{"formula": "a-InGaZnO₄ (low density, 4.75 g/cc)", "case": "O atom (bonded to 1 In, 1 Ga and 2 Zn; to 1 In, 1 Ga and 1 Zn without the defect; 3.09 Å from the defect) at interstitial H (charge -1; as H on metal; nearest metals Ga at 1.6 Å, In at 2.6 Å, Zn at 2.7 Å, In at 3.4 Å and Ga at 3.6 Å)", "xc": "r2SCAN", "remark": "such values missed their lab check; a learned potential made the glass; usually not the lowest form at this charge", "¹⁷O C_Q [MHz]": 2.87, "asymmetry parameter η of the electric field gradient tensor": 0.29}
{"formula": "a-In–Ga–Zn–O with cation ratio In:Ga:Zn = 3:1:1", "case": "O atom (bonded to 2 In, 1 Ga and 1 Zn at 1.98 to 2.31 Å), melt-quench model no. 2, without defects", "xc": "r²SCAN with semicore states", "remark": "such values missed their lab check; a learned potential made the glass", "¹⁷O C_Q [MHz]": 3.75}
{"formula": "a-In–Ga–Zn–O with cation ratio In:Ga:Zn = 4:2:3", "case": "O atom (bonded to 1 In and 3 Zn; 3.94 Å from the defect) at an O vacancy (charge +2; the missing O was bonded to 1 In, 1 Ga and 1 Zn; nearest metals Zn at 2.1 Å, Ga at 2.4 Å, In at 2.5 Å, In at 3.0 Å and Zn at 3.0 Å)", "xc": "HSE06 on r²SCAN geometries", "remark": "such values missed their lab check; a learned potential made the glass", "¹⁷O C_Q [MHz]": -2.78}
{"formula": "amorphous oxide of In and Zn in the atomic ratio 1:5", "case": "O atom (bonded to 1 In and 3 Zn; 3.15 Å from the defect) at an O vacancy holding one H (charge +1; as H on metal; the missing O was bonded to 4 Zn; nearest metals Zn at 1.8 Å, Zn at 1.8 Å, Zn at 2.4 Å, Zn at 2.9 Å and Zn at 3.1 Å)", "xc": "r2SCAN", "remark": "such values missed their lab check; a learned potential made the glass", "¹⁷O C_Q [MHz]": -2.13, "asymmetry parameter η of the electric field gradient tensor": 0.49}